Within HSEsol, K2EuGeSe5 [P2_1/c] is found to have a Eu spin magnetic moment m_s of 6.91 Bohr magnetons.

Within r²SCANh, EuMg2Sb2 [P-3m1] is found to have a Eu spin magnetic moment m_s of 6.96 Bohr magnetons.

europium hexaboride [Pm-3m] was studied in revPBE, where its Eu spin magnetic moment m_s equals 6.68 Bohr magnetons.

europium orthovanadate [I4_1/amd] was studied in DFT-LDA, where its Eu spin magnetic moment m_s equals 5.92 Bohr magnetons.

Within GGA-PBEsol, EuCdGeS4 [Ama2] is found to have a Eu spin magnetic moment m_s of 6.70 Bohr magnetons.

Eu3S4 [I-43d] was studied in r²SCAN+D4, where its Eu spin magnetic moment m_s equals 6.47 Bohr magnetons.

Eu2ZnGe2OS6 [P-42_1m] was studied in LAK, where its Eu spin magnetic moment m_s equals 6.85 Bohr magnetons.

EuIn2As2 [P6_3/mmc] was studied in BLYP, where its Eu spin magnetic moment m_s equals 6.82 Bohr magnetons.

europium [Im-3m] was studied in vdW-DF3-opt2, where its Eu spin magnetic moment m_s equals 7.02 Bohr magnetons. In the lab, Eu (bcc, Im-3m) shows an ordered moment of 5.9 μB (for Eu, neutron diffraction).

EuCdGeSe4 [Ama2] was studied in PBE0, where its Eu spin magnetic moment m_s equals 6.94 Bohr magnetons.

EuGa2Se4 [Fddd] was studied in DFT-LDA, where its Eu spin magnetic moment m_s equals 6.78 Bohr magnetons.

EuCd2P2 [P-3m1] was studied in vdW-DF2, where its Eu spin magnetic moment m_s equals 6.80 Bohr magnetons.

Eu3In2P4 [Pnnm] was studied in r²SCAN, where its Eu spin magnetic moment m_s equals 6.82 Bohr magnetons.

Within PBE0, K2EuSiSe5 [P21/c] is found to have a Eu spin magnetic moment m_s of 6.93 Bohr magnetons.